First-principles data

optB88-vdW predicts that PtSeTe (P3m1) (P3m1-type order, 75% pairs of dissimilar atoms) (remark: doubtful: it includes the strain energy of another functional's geometry) has a relative energy vs. the P-3m1 ordering with 50% heteroatomic pairs of -6.069 meV/atom.